DFT results

| formula | space group | case | functional | remark | result |
|---|---|---|---|---|---|
| bixbyite indium oxide | - | Sn substituting for In, S6-symmetric In site, charge +1, no free-carrier scattering, 1e20 defects/cm³ | HSE06 (partly with r2SCAN force constants) + T-matrix and Boltzmann transport | the same calculation in r2SCAN missed its lab check on dopants that give free carriers; the defect's scattering is probably a little low | mean phonon scattering rate at 0.5 THz due solely to defect-induced IFC changes 0.0016 ns⁻¹; mean phonon scattering rate at 1 THz due solely to defect-induced IFC changes 0.025 ns⁻¹; mean phonon scattering rate at 1.5 THz due solely to defect-induced IFC changes 0.13 ns⁻¹; mean phonon scattering rate at 2 THz due solely to defect-induced IFC changes 0.46 ns⁻¹; mean phonon scattering rate at 3 THz due solely to defect-induced IFC changes 4.9 ns⁻¹; mean phonon scattering rate at 4 THz due solely to defect-induced IFC changes 15 ns⁻¹ |
| boron nitride | F$\bar{4}$3m, no. 216 | P interstitial, charge +1, no free-carrier scattering, 1e20 defects/cm³ | r2SCAN + T-matrix and Boltzmann transport | this method missed its lab check on dopants that give free carriers; the defect's scattering is probably a little low | mean phonon scattering rate at 3 THz due solely to defect-induced IFC changes 4.5 ns⁻¹; mean phonon scattering rate at 4 THz due solely to defect-induced IFC changes 23 ns⁻¹; mean phonon scattering rate at 6 THz due solely to defect-induced IFC changes 370 ns⁻¹; mean phonon scattering rate at 8 THz due solely to defect-induced IFC changes 150 ns⁻¹; mean phonon scattering rate at 12 THz due solely to defect-induced IFC changes 110 ns⁻¹; mean phonon scattering rate at 16 THz due solely to defect-induced IFC changes 170 ns⁻¹ |
| MgO | Fm-3m | As on O's site, charge -1, no free-carrier scattering, 1e20 defects/cm³ | r2SCAN + T-matrix and Boltzmann transport | this method missed its lab check on dopants that give free carriers; the defect's scattering is probably a little low | mean phonon scattering rate at 2 THz due solely to defect-induced IFC changes 0.37 ns⁻¹; mean phonon scattering rate at 3 THz due solely to defect-induced IFC changes 2.8 ns⁻¹; mean phonon scattering rate at 4 THz due solely to defect-induced IFC changes 17 ns⁻¹; mean phonon scattering rate at 6 THz due solely to defect-induced IFC changes 430 ns⁻¹; mean phonon scattering rate at 8 THz due solely to defect-induced IFC changes 190 ns⁻¹; mean phonon scattering rate at 12 THz due solely to defect-induced IFC changes 280 ns⁻¹ |
| wurtzite gallium nitride | - | Zr substituting for Ga, charge +1, no free-carrier scattering, 1e20 defects/cm³ | r2SCAN + T-matrix and Boltzmann transport | this method missed its lab check on dopants that give free carriers; the defect's scattering is probably a little low | mean phonon scattering rate at 1 THz due solely to defect-induced IFC changes 0.089 ns⁻¹; mean phonon scattering rate at 1.5 THz due solely to defect-induced IFC changes 0.46 ns⁻¹; mean phonon scattering rate at 2 THz due solely to defect-induced IFC changes 1.5 ns⁻¹; mean phonon scattering rate at 3 THz due solely to defect-induced IFC changes 9.6 ns⁻¹; mean phonon scattering rate at 4 THz due solely to defect-induced IFC changes 40 ns⁻¹; mean phonon scattering rate at 6 THz due solely to defect-induced IFC changes 14 ns⁻¹ |
| 4H-silicon carbide | P6$_3$mc, no. 186 | I substituting for C, 4H polytype, hexagonal (h) C site, charge +3, no free-carrier scattering, 1e20 defects/cm³ | HSE06 (partly with r2SCAN force constants) + T-matrix and Boltzmann transport | the same calculation in r2SCAN missed its lab check on dopants that give free carriers; the defect's scattering is probably a little low; from a small supercell, whose images affect the defect strongly | mean phonon scattering rate at 2 THz due solely to defect-induced IFC changes 0.14 ns⁻¹; mean phonon scattering rate at 3 THz due solely to defect-induced IFC changes 0.72 ns⁻¹; mean phonon scattering rate at 4 THz due solely to defect-induced IFC changes 2.5 ns⁻¹; mean phonon scattering rate at 6 THz due solely to defect-induced IFC changes 30 ns⁻¹; mean phonon scattering rate at 8 THz due solely to defect-induced IFC changes 190 ns⁻¹; mean phonon scattering rate at 12 THz due solely to defect-induced IFC changes 110 ns⁻¹ |
| diamond-cubic germanium | Fd$\bar{3}$m, no. 227 | Ga on a lattice site, charge -1, no free-carrier scattering, 1e20 defects/cm³ | r2SCAN + T-matrix and Boltzmann transport | this method missed its lab check on dopants that give free carriers | mean phonon scattering rate at 0.5 THz due solely to defect-induced IFC changes 0.0029 ns⁻¹; mean phonon scattering rate at 1 THz due solely to defect-induced IFC changes 0.050 ns⁻¹; mean phonon scattering rate at 1.5 THz due solely to defect-induced IFC changes 0.34 ns⁻¹; mean phonon scattering rate at 2 THz due solely to defect-induced IFC changes 4.9 ns⁻¹; mean phonon scattering rate at 3 THz due solely to defect-induced IFC changes 7.8 ns⁻¹; mean phonon scattering rate at 4 THz due solely to defect-induced IFC changes 2.0 ns⁻¹ |
| corundum-type gallium oxide | - | P substituting for Ga, neutral, 1e20 defects/cm³ | PBEsol (partly with r2SCAN force constants) + T-matrix and Boltzmann transport | the same calculation in r2SCAN missed its lab check | mean phonon scattering rate at 1.5 THz due solely to defect-induced IFC changes 1.5 ns⁻¹; mean phonon scattering rate at 2 THz due solely to defect-induced IFC changes 5.6 ns⁻¹; mean phonon scattering rate at 3 THz due solely to defect-induced IFC changes 75 ns⁻¹; mean phonon scattering rate at 4 THz due solely to defect-induced IFC changes 84 ns⁻¹; mean phonon scattering rate at 6 THz due solely to defect-induced IFC changes 94 ns⁻¹; mean phonon scattering rate at 8 THz due solely to defect-induced IFC changes 100 ns⁻¹ |
| zinc-blende boron phosphide | - | F substituting for P, neutral, F relaxed off the site, 1e20 defects/cm³ | PBEsol (partly with r2SCAN force constants) + T-matrix and Boltzmann transport | the same calculation in r2SCAN missed its lab check; from a small supercell, whose images affect the defect strongly | mean phonon scattering rate at 1.5 THz due solely to defect-induced IFC changes 0.31 ns⁻¹; mean phonon scattering rate at 2 THz due solely to defect-induced IFC changes 1.2 ns⁻¹; mean phonon scattering rate at 3 THz due solely to defect-induced IFC changes 35 ns⁻¹; mean phonon scattering rate at 4 THz due solely to defect-induced IFC changes 76 ns⁻¹; mean phonon scattering rate at 6 THz due solely to defect-induced IFC changes 130 ns⁻¹; mean phonon scattering rate at 8 THz due solely to defect-induced IFC changes 130 ns⁻¹ |